DFT results

[RPBE//PBE0-D3(BJ)] gas-phase reaction SiI3OH → SiI2O + HI (remark: not checked against measurements): reaction enthalpy ΔrH at T = 298 K = 190.0 kJ mol⁻¹
[PBE0-D3(BJ)] the gas-phase reaction WF6 + NH3 → WF5(NH2) + HF (remark: not checked against measurements): reaction enthalpy ΔHr at T = 298 K = 40.1 kJ mol⁻¹, reaction entropy at a temperature of 298 K and a pressure of 1 bar = 15 J/(mol K)
[ωB97M-V//PBE0-D3(BJ)] gas-phase reaction GeH3(OtBu) → GeH3(OH) + Me2C=CH2 (remark: not checked against measurements): reaction enthalpy ΔHr at T = 298 K = 59.9 kJ mol⁻¹, Gibbs free energy change of the reaction at 298 K and 1 bar = 8 kJ mol⁻¹, Gibbs free energy change of the reaction at 500 K and 1 bar = -28 kJ mol⁻¹, Gibbs free energy change of the reaction at 700 K and 1 bar = -64 kJ mol⁻¹
[r2SCAN-D4//PBE0-D3(BJ)] gas-phase reaction In(iPr-fmd)3 + NH3 → In(NH2)(iPr-fmd)2 + HiPr-fmd, iPr-fmd: N,N'-diisopropylformamidinato (remark: not checked against measurements): reaction enthalpy ΔHr at T = 298 K = 80.8 kJ mol⁻¹
[PBE0-D3(BJ)] gas-phase reaction PtCl2 → PtCl + Cl (remark: not checked against measurements; spin-orbit coupling is treated only roughly): reaction enthalpy ΔrH at T = 298 K = 350.8 kJ mol⁻¹, entropy change on reaction at a temperature of 298 K and a pressure of 1 bar = 136 J/(mol K)
[PBE0-D3(BJ)] gas-phase reaction WOI2 → WI2 + O (remark: not checked against measurements): reaction enthalpy ΔrH at T = 298 K = 712.7 kJ mol⁻¹, entropy change on reaction at a temperature of 298 K and a pressure of 1 bar = 139 J/(mol K)
[r2SCAN-D4//PBE0-D3(BJ)] gas-phase reaction Sc(OEt)3 → ScH(OEt)2 + MeCHO (remark: not checked against measurements): reaction enthalpy ΔHr at T = 298 K = 247.7 kJ mol⁻¹
[CCSD(T)//PBE0-D3(BJ)] gas-phase reaction Si(OEt)4 + NH3 → Si(NH2)(OEt)3 + EtOH (remark: not checked against measurements): reaction enthalpy ΔHr at T = 298 K = 53.8 kJ mol⁻¹
[PBE0-D3(BJ)//ωB97X-D3(BJ)] SiH2I + HI abstraction channel of the gas-phase H + SiH2I2 reaction: enthalpy change of the reaction at 298 K = 8.1 kJ mol⁻¹
[PBE0-D3(BJ)] gas-phase reaction Sr(C5Me5)2 + HF → Sr(C5Me5)F + C5Me5H (remark: not checked against measurements): reaction enthalpy ΔHr at T = 298 K = -19.5 kJ mol⁻¹, reaction entropy at a temperature of 298 K and a pressure of 1 bar = 33 J/(mol K)
[ωB97M-V//ωB97X-D3(BJ)] gas-phase reaction Si(CH3)3(OCH3) + Si(OH)(CH3)(OSiH3)2 → Si(CH3)(OSiH3)2(OSi(CH3)3) + CH3OH, second reactant: a molecular model of a silanol beside a methyl; surface modeled: a low-k organosilicate (remark: not checked against measurements): enthalpy change of the reaction at 298 K = -26.1 kJ mol⁻¹, ΔrG(100 °C, 1 bar) = -12.5 kJ mol⁻¹, ΔrG(200 °C, 1 bar) = -8.6 kJ mol⁻¹, ΔrG(300 °C, 1 bar) = -4.7 kJ mol⁻¹, ΔrG(400 °C, 1 bar) = -0.7 kJ mol⁻¹
[CCSD(T)//PBE0-D3(BJ)] gas-phase reaction AlMe2(OiPr) + HF → AlMeF(OiPr) + CH4: reaction enthalpy ΔHr at T = 298 K = -191.7 kJ mol⁻¹
[ωB97M(2)//PBE0-D3(BJ)] gas-phase reaction GeH3Br → GeH2 + HBr (remark: not checked against measurements): reaction enthalpy ΔHr at T = 298 K = 226.5 kJ mol⁻¹
[RPBE//PBE0-D3(BJ)] gas-phase reaction WCl6 → WCl5 + Cl (remark: spin-orbit coupling is treated only roughly): reaction enthalpy ΔrH at T = 298 K = 215.8 kJ mol⁻¹
[r2SCAN+rVV10//PBE0-D3(BJ)] gas-phase reaction Ru(EtCp)(dmpd) → Ru(dmpd) + EtCp, dmpd: 2,4-dimethylpentadienyl (remark: not checked against measurements): reaction enthalpy ΔrH at T = 298 K = 498.7 kJ mol⁻¹
[PBE0-D3(BJ)] gas-phase reaction In(NMe2)3 + HF → InF(NMe2)2 + HNMe2 (remark: not checked against measurements): reaction enthalpy ΔHr at T = 298 K = -67.0 kJ mol⁻¹, reaction entropy at a temperature of 298 K and a pressure of 1 bar = 36 J/(mol K)
[r2SCAN-D4//PBE0-D3(BJ)] gas-phase reaction Ru(MeCp)(dmpd) + H2 → Ru(dmpd)H + MeCpH, dmpd: 2,4-dimethylpentadienyl (remark: not checked against measurements): reaction enthalpy ΔHr at T = 298 K = 284.3 kJ mol⁻¹
[ωB97M-V//PBE0-D3(BJ)] gas-phase reaction AlCl2(NHMe) → AlHCl2 + HN=CH2 (remark: not checked against measurements): reaction enthalpy ΔHr at T = 298 K = 197.6 kJ mol⁻¹, Gibbs free energy change of the reaction at 298 K and 1 bar = 151 kJ mol⁻¹, Gibbs free energy change of the reaction at 500 K and 1 bar = 119 kJ mol⁻¹, Gibbs free energy change of the reaction at 700 K and 1 bar = 88 kJ mol⁻¹
[PW6B95-D3(BJ)//ωB97X-D3(BJ)] the gas-phase ligand exchange SiH3N(CH3)2 + Al(N(CH3)2)3 → SiH2(N(CH3)2)2 + AlH(N(CH3)2)2 (remark: not checked against measurements): enthalpy change of the reaction at 298 K = 7.1 kJ mol⁻¹
[r2SCAN-D4//ωB97X-D3(BJ)] gas-phase oxidative addition Ir(MeCp) + H2 → IrH2(MeCp) (remark: the same calculation in ωB97M-V missed its lab check on transition metals' reaction enthalpies; strong spin-orbit coupling is left out): enthalpy change of the reaction at 298 K = -262.5 kJ mol⁻¹
[r2SCAN-D4//ωB97X-D3(BJ)] gas-phase reaction Ru(C2H5)Cp(CO) + cyclo[NHSiH2NHSiH2] → RuH(cyclo[NSiH2NHSiH2])(C2H5)Cp(CO), second reactant: a molecular model of a silazane ring of two Si; surface modeled: silicon nitride (remark: not checked against measurements; a structure keeps a stray imaginary mode; a species has a lower, rearranged form): enthalpy change of the reaction at 298 K = 34.0 kJ mol⁻¹
[r2SCAN-D4//ωB97X-D3(BJ)] vapor-phase conversion of GeCl4 and SiH2Cl2 into GeHCl3 and SiHCl3 by exchange of ligands (remark: not checked against measurements): enthalpy change of the reaction at 298 K = -35.7 kJ mol⁻¹
[r2SCAN+rVV10//PBE0-D3(BJ)] gas-phase reaction MoO2F2 → MoOF2 + O (remark: not checked against measurements): reaction enthalpy ΔrH at T = 298 K = 656.5 kJ mol⁻¹
[ωB97M-V//PBE0-D3(BJ)] gas-phase reaction InEt2(hmds) → InHEt(hmds) + C2H4, hmds: bis(trimethylsilyl)amido (remark: not checked against measurements): reaction enthalpy ΔHr at T = 298 K = 106.7 kJ mol⁻¹, Gibbs free energy change of the reaction at 298 K and 1 bar = 59 kJ mol⁻¹, Gibbs free energy change of the reaction at 500 K and 1 bar = 24 kJ mol⁻¹, Gibbs free energy change of the reaction at 700 K and 1 bar = -10 kJ mol⁻¹